{"compound": "initially bare Mo(211), after adsorbing 1.0 S per nm²", "system": "0.97 nm² cell", "method": "r2SCAN+rVV10", "remark": "from a provisional projection; r2SCAN+rVV10's magnetism here may be an artefact", "bond-averaged S-Mo ICOHP for added S atoms with Mo coordination number 4 [eV]": -2.41, "mean ICOBI per S–Mo bond, added S with 4 Mo neighbors": 0.38}